{"compound": "thermal ALD of Rh on Rh(111) from Rh(CH2CHCH2)3, then NH3", "system": "doses: 10 Pa for 2 s then 100 Pa for 10 s, with 5 s purges", "method": "a mean-field microkinetic model on optB88-vdW//rev-vdW-DF2 (worse than guessing on published processes)", "remark": "this model missed its lab check; the model has no sink for the precursor's carbon, so any that stays limits growth; self-limited growth", "net areal density of Rh atoms added per cycle at 400 °C [atoms/nm²]": 1.5}